r²SCAN+D3(BJ) run on Ag3VSe4 (P-43m), neutral Se interstitial, 32-atom cell, from the pure elements (remark: doubtful: this method may have relaxed the cell to another structure than the given one) finished: formation energy = 1.01 eV
DFT-PBEsol run on Nb1 Pd2 Zr3 (P4/mmm) finished: density of states within about 0.2 eV of the Fermi level = 1.096 states/eV per atom, shear modulus (Hill average) = 30.09 GPa, Young's modulus (Hill average) = 84.33 GPa, elastic constant C11 = 168.1 GPa, elastic constant C12 = 142.6 GPa, elastic constant C13 = 125.2 GPa
DFT-PBEsol run on C4 Ti2 V3 (C2/m), W(V) (5-fold site), 1 in every 9 substituted finished: substitution energy = 0.81 eV
hybrid DFT (HSE06) run on InGa3N4 (I-42m) (remark: doubtful) finished: formation energy = -0.36 eV/atom
HSE12s run on Nb1 Ti1 V1 (P4/nmm), (110) slab, 8.9 Å slab finished: density of states within about 0.2 eV of the Fermi level = 1.176 states/eV per atom
DFT-PBEsol run on AuPd2InSn2 (P-3m1), (11-20) surface, 6.8 Å film finished: density of states within about 0.2 eV of the Fermi level = 0.357 states/eV per atom
DFT (r2SCAN) run on dicalcium manganate (Cmce), V(Mn)^{×}, supercell of 28 atoms (remark: not the ground state) finished: net spin moment of the cell = 9.001 μB, largest spin moment on one atom = 2.699 μB
SevenNet-0 (machine-learned potential) run on Cd1 Ge2 N4 Zn1 (Pc) finished: transverse speed of sound in a polycrystal = 3.341 km/s, elastic Debye temperature = 476.6 K
r²SCAN+D3(BJ) run on Cu1 H6 Ir1 K2 (P-3m1), (11-20) slab, 11.3 Å slab finished: ionization potential = 3.38 eV
DFT (r2SCAN) run on Hf2 Nb1 Si8 Ti1 (Pm), Ta(Hf) (site 1 of 2), 1 in every 4 substituted finished: substitution energy = 0.92 eV
PET-OMAD-S (machine-learned potential) run on Pd2 V1 Zn1 (P4/mmm), Vac(V)^{×}, 32-atom supercell, elemental reference states finished: formation energy = 1.86 eV
BLYP run on Al1 Hf2 (I4/mcm), (100) slab, 13.5 Å slab finished: work function = 2.58 eV
DFT (r2SCAN) run on Ba2OsH6 (Fm-3m), (111) surface, 9.2 Å film finished: surface energy = 0.44 J/m2
DFT-PBEsol run on Ba2 Bi1 Li2 Sb1 (P-6m2), (11-20) slab, 7.4 Å slab finished: ionization potential = 3.29 eV
GAM run on cubic magnesium germanide, Rh(Mg), x_Rh = 6.25% (remark: doubtful) finished: net spin moment of the cell = 0.181 μB, largest spin moment on one atom = 0.061 μB
DFT-PBEsol run on C1 N4 Y5 (R-3m) finished: lattice constant a = 3.441 Å, lattice constant c = 42.82 Å, density = 5.816 g/cm³, mean distance to the nearest neighbour = 2.438 Å, shortest distance between two atoms = 2.429 Å
BEEF-vdW run on Ca1 Nb2 Pt2 (Fmmm) finished: volume = 21.0 Å³/atom
DFT (LDA) run on HfZrS2Se2 (P21/m), sheet, 2 layers finished: ionization potential = 6.03 eV
DFT-PBEsol run on silver aluminum sulfide (Pna21), (100) slab, 9.9 Å slab finished: ionization potential = 6.00 eV
PET-OMat-S (machine-learned potential) run on Cu1 Sc1 Se1 Sr1 Te2 (Cmcm), (110) slab, 4.0 Å slab finished: surface energy = 0.46 J/m2
PET-OMat-S (machine-learned potential) run on Al5 As3 Ga1 P3 (Pm), V(P)^{×} (site 2 of 3), 24-atom supercell, elemental reference states finished: formation energy = 3.70 eV
hybrid DFT (HSE06) run on Al3 B1 N2 P2 (P3m1), V(P)^{×} (3-fold site), 32-atom supercell, elemental reference states (remark: doubtful: it includes the strain energy of another functional's geometry) finished: formation energy = 4.63 eV
DFT (r2SCAN) run on Ca4PdO6 (R-3c), N substituting for O, 1 in 24 finished: substitution energy = 4.66 eV
DFT (r2SCAN) run on Co2 Ni1 Si5 V1 (P3m1) finished: lattice constant a = 3.764 Å, lattice constant c = 9.413 Å
hybrid DFT (HSE06) run on Al6 Gd2 Y1 Zn6 (Fmmm) finished: volume = 18.7 Å³/atom
hybrid DFT (HSE06) run on Ag5Al2 (I4/mmm), (110) surface, 10.8 Å film (remark: doubtful: it includes the strain energy of another functional's geometry) finished: surface energy = 0.91 J/m2
r²SCAN+D3(BJ)-ATM run on Pt4 S3 Se5 (Cm), free-standing 2D crystal, 2L (remark: doubtful) finished: ionization potential = 5.13 eV
r²SCAN+D3(BJ) run on S4 Te1 Zr1, Zr(Te)^{×} in a sheet, supercell of 36 atoms finished: ionization potential = 6.38 eV
DFT-PBEsol run on Ag1 Au1 Sc1, (100)-cut slab, ≈9-Å-thick layer finished: work function = 3.91 eV
PET-OMat-S (machine-learned potential) run on C3 Mo2 Sc2 (C2/m), (001) slab, 10.3 Å slab finished: surface energy = 1.70 J/m2
DFT-PBEsol run on Au4 Ni1 Sn10 (R-3m) finished: formation energy = -0.16 eV/atom
r²SCAN+rVV10 run on Ir5 Sn7 (I4mm), Sb(Sn) (site 2 of 3), 1 in every 21 substituted finished: substitution energy = 0.10 eV